Calculated properties

Crystal & System & Theory & Remark & Result \\
\hline
SiBr on Si-terminated tetragonal MoSi$_2$(112) with 12.1 preadsorbed O atoms per nm² & 1.24 nm² cell & rev-vdW-DF2 & the surface itself rearranges; the layer has a lower arrangement that the search missed; may include a further rebuilding of the surface & net Bader charge on the adsorbate -0.04 e; work function change on adsorption -0.06 eV; highest harmonic wavenumber of the adsorbate 329 cm-1 \\
Al(acac)(CH3) adsorbed on Al/Co-terminated CoAl(110) & acac: acetylacetonate & rev-vdW-DF2 & the program warned about an electronic state & net Bader charge on the adsorbate -0.77 e; work function change on adsorption (one adsorbate per 0.91 nm²) -0.60 eV; highest harmonic wavenumber of the adsorbate 3022 cm-1 \\
Me2NNH2 adsorbed on bare Cu(111) & coverage 1.14 per nm², intact & r²SCAN+rVV10 & - & net Bader charge on the adsorbate 0.09 e; work function change on adsorption -1.72 eV \\
HF on Ge(100)-(2×1) where every dimer carries one SH on one atom and one H on the other, the SH always on the same side of the row & coverage 0.78 per nm², intact & r²SCAN+rVV10 & - & net Bader charge on the adsorbate -0.10 e; vacuum level shift on adsorption -0.08 eV \\
Ru(EtCp)2 adsorbed on bare monoclinic ZrO2(-111) & coverage 0.75 per nm², intact & r²SCAN+rVV10 & - & net Bader charge on the adsorbate 0.04 e; vacuum level shift on adsorption -0.76 eV \\
ring-C6 adsorbed on Ni/Si-terminated NiSi(111) & ring-C6: a ring of bare carbon atoms & rev-vdW-DF2 & the surface itself rearranges & net Bader charge on the adsorbate -3.68 e; work function change on adsorption (one adsorbate per 1.16 nm²) 0.10 eV; highest harmonic wavenumber of the adsorbate 1273 cm-1 \\
atomic Cl adsorbed on bare diamond(100), with symmetric dimers (2×1) & coverage 0.99 per nm² & r²SCAN+rVV10 & - & net Bader charge on the adsorbate -0.24 e; vacuum level shift on adsorption 0.01 eV; magnitude of the adsorbate's Hirshfeld spin moment 0.04 μB \\
HNMe2 adsorbed on chlorinated monoclinic HfO2(-111), with 2.3 terminal Cl and 6.9 bridging Cl per nm² & coverage 0.76 per nm², intact & r²SCAN+rVV10 & - & net Bader charge on the adsorbate 0.05 e; vacuum level shift on adsorption -0.41 eV \\
CHCHC(O)CCHC(ads) on Mo(110) & - & rev-vdW-DF2 & - & net Bader charge on the adsorbate -2.94 e; work function change on adsorption (one adsorbate per 1.12 nm²) -0.27 eV; highest harmonic wavenumber of the adsorbate 2970 cm-1 \\
SiCl2SiCl3 adsorbed on Si-terminated C54-TiSi2(111) & - & rev-vdW-DF2 & - & net Bader charge on the adsorbate -0.55 e; work function change on adsorption (one adsorbate per 1.36 nm²) 0.69 eV; highest harmonic wavenumber of the adsorbate 556 cm-1 \\
AlCl₃ on dehydrated amorphous SiO₂ with strained, exposed Si and 1.4 free OH/nm² & coverage 0.69 per nm², intact & r²SCAN+rVV10 & one small patch, and a learned potential made the glass; the surface is metastable, as it has a lower form; at best metastable, as a reacted form is lower in r2SCAN+rVV10 & net Bader charge on the adsorbate 0.01 e; vacuum level shift on adsorption 0.41 eV \\
CoCp(CO)2 adsorbed on amorphous Al2O3 with 7.2 OH per nm² & coverage 0.90 per nm², intact & r²SCAN+rVV10 & one small patch, and a learned potential made the glass; the surface is metastable, as it has a lower form & net Bader charge on the adsorbate 0.03 e; vacuum level shift on adsorption -0.59 eV \\